formula, system, theory, remark, result
pristine NiSi(010) in the Pnma setting with b as the smallest lattice parameter, "Si atom (bonded to 3 H and N, and to 2 Ni of the surface) of intact adsorbed SiH3(NEt2), coverage 0.89 per nm²", PBEsol ΔSCF on r2SCAN+rVV10 geometries, "its lab check passed, but had no case like this; the thin slab distorts; the surface is metastable, as it has a lower form", Si 2p3/2 core-level binding energy relative to EF (calibrated against one experimental peak) 100.99 eV; ΔEB(Si 2p3/2) relative to the substrate line 1.23 eV
"fluorinated anatase TiO2(101), with 10.3 F per nm²", "reaction TiH* + 3 F* → Ti vacancy + TiHF3(g) at a top Ti atom (originally bonded to 4 O and 2 F), 1.16 nm² cell", RPBE//r2SCAN+rVV10, not checked against measurements; a state may be metastable, desorption energy of the volatile etch product 1.56 eV
low-quartz SiO2(0001) with 9.7 geminal silanols per nm², "reaction O-H* + AlMe3 → O-AlMe2* + CH4 (first ligand exchange), 1.44 nm² cell", transition-state theory on ωB97M-V//r2SCAN+rVV10, r2SCAN+rVV10 missed its lab check on barriers, "log k (base 10, s⁻¹) referenced to the adsorbed state, T = 300 °C 6.2; log k (base 10, s⁻¹) referenced to the adsorbed state, T = 400 °C 7.1"
Me2NH/RuO2(110) (clean surface), "coverage 0.85 per nm², intact", r2SCAN+rVV10, the slab's magnetism is unchecked; the slab's magnetism is probably much exaggerated, "minimum N-Ru distance between adsorbate N and surface Ru 2.17 Å; min. d(H···O), H-bond with the adsorbed molecule's N-H as the donor 2.02 Å; maximum adsorption-induced C–N bond length change 0.022 Å; maximum adsorption-induced N–H bond length change 0.016 Å; maximum adsorption-induced C–H bond length change -0.010 Å"
diffusion of the pair of substitutional As and a vacancy on Si sites in bulk tetragonal WSi2, -, r2SCAN, this method missed its lab check, energy barrier for migration 1.00 eV
tetragonal PbTiO3, "carbon-on-oxygen substitution, on the 2c site with 2 Ti neighbours at a mean 1.97 Å", HSE06, -, "dNN(C–O) at q = +6 1.27 Å; C displacement from the ideal lattice site, charge state +6 2.13 Å"
AlN (P63mc) with C on 2.78% of the Al sites (1.3×10²¹ cm⁻³), "periodic array of neutral dopants, at the undoped r2SCAN lattice, site symmetry m, no spin-orbit coupling", HSE06 on r2SCAN geometries, not checked against measurements, "calculated center energy of the second-lowest majority-spin in-gap band relative to Ev 2.80 eV; calculated bottom of the second-lowest in-gap impurity band in the majority-spin channel, referenced to the valence band maximum 2.71 eV; calculated maximum energy of the second-lowest majority-spin in-gap impurity band above the VBM 2.86 eV; filling of the second-lowest majority-spin impurity band in the gap 100 %; C site projection of the second-lowest spin-majority in-gap defect band 50 %; site-projected weight on the neighbors of C (second in-gap impurity band from the bottom, majority spin) 24 %"
a-InGaO (In:Ga = 2:1), "O atom (neighbours Ga at 1.86 Å (which has 4 O), In at 2.17 Å (5 O), In at 2.22 Å (7 O), In at 2.41 Å (7 O)), defect-free, quenched sample 4", LAK ΔSCF on r2SCAN geometries, not checked against measurements; a learned potential made the glass, O 1s XPS binding energy shift vs. the mean over O atoms in the defect-free film -0.07 eV
amorphous In-Zn oxide (In:Zn = 5:1), "Zn atom (bonded to 5 O at 2.00 to 2.20 Å), defect-free, quenched sample 4", HSE06 on r2SCAN geometries, such values missed their lab check; a learned potential made the glass, ⁶⁷Zn quadrupole coupling C_Q (eQV_zz/h) -18.7 MHz
Hf2Si2O5N2 glass, "reaction Si-O + H2 → Si-H + H-O of one molecule with one Si-O bond, at one 1.66 Å bond picked as typical, with the attacked Si bonded to 2 O and 2 N, and the leaving O to 1 Si and 2 Hf at angles of 92° and 97° to the bond", r2SCAN+rVV10, a learned potential made the glass, calculated supercell bandgap at the Γ point prior to insertion of the molecule 3.65 eV; calculated supercell band gap at Γ with the unreacted molecule nearby 3.67 eV; calculated Γ-point band gap of the product supercell 3.63 eV
non-crystalline In–Ga–Zn oxide with [In]:[Ga]:[Zn] = 1:3:6, "O atom (bonded to 1 Ga and 2 Zn; 1.66 Å from the defect) at interstitial H (charge -1; as a hydroxyl; nearest metals Zn at 2.3 Å, Zn at 2.3 Å, Zn at 2.6 Å, Zn at 2.7 Å and In at 2.8 Å)", r2SCAN, "such values missed their lab check; a learned potential made the glass; metals trap two of the electrons, and in HSE06 such forms are almost never as stable as charge +1", ¹⁷O C_Q 4.73 MHz; EFG asymmetry parameter η 0.77
Si-Si bond cleavage in SiH(SiH3)2-SiH3 (a cluster model of silicon) by HF in aqueous solution, "no further explicit waters, etchant at 1 mol/L, direct path with no adduct", r2SCAN-D4/SMD//B3LYP-D4, this method missed its lab check, activation free energy at 25 °C (largest rise from the reactants or any earlier minimum) 176.2 kJ mol⁻¹; base-10 logarithm of the per-bond Eyring rate in s⁻¹ at 25 °C and an etchant concentration of 1 mol L⁻¹ -18.1